Simulation summary

According to r2SCAN, MnRh2Te2Se2 [C2/m] (at 600 K) has a third-order anharmonic force in classically sampled thermal configurations as a percent of the harmonic force of 27, a 100 × τ$_{4ph}$⁻¹/τ$_{total}$⁻¹ for heat-carrying modes of 11 and a coherences' conductivity κ$_{C}$ as a percentage of total lattice thermal conductivity of 11.

At the r2SCAN level, lanthanum orthotellurate (La$_{2}$TeO$_{6}$) [P2$_{1}$2$_{1}$2$_{1}$] (at a temperature of 300 K) shows a third-order anharmonic force in classically sampled thermal configurations as a percent of the harmonic force of 14, a 100 × τ$_{4ph}$⁻¹/τ$_{total}$⁻¹ for heat-carrying modes of 4 and a coherences' conductivity κ$_{C}$ as a percentage of total lattice thermal conductivity of 10.

According to r2SCAN+rVV10, GaTeS$_{3}$ [P2$_{1}$/c] (at a temperature of 300 K) has a third-order anharmonic force in classically sampled thermal configurations as a percent of the harmonic force of 18, a 100 × τ$_{4ph}$⁻¹/τ$_{total}$⁻¹ for heat-carrying modes of 9 and a coherences' conductivity κ$_{C}$ as a percentage of total lattice thermal conductivity of 14.

At the r2SCAN level, lanthanum beryllate (La$_{2}$Be$_{2}$O$_{5}$) [C2/c] (at a temperature of 600 K) shows a third-order anharmonic force in classically sampled thermal configurations as a percent of the harmonic force of 18, a 100 × τ$_{4ph}$⁻¹/τ$_{total}$⁻¹ for heat-carrying modes of 27 and a coherences' conductivity κ$_{C}$ as a percentage of total lattice thermal conductivity of 47.